Simulation summary

TaNiTe2 (Pmna); r²SCAN+rVV10; Vzz(Ta): 17.27 10²¹ V/m²; EFG asymmetry parameter η at Ta: 0.12; highest nuclear quadrupole resonance (NQR) frequency of ¹⁸¹Ta: 283.2 MHz; nuclear quadrupole coupling constant of tantalum-181: 1323.4 MHz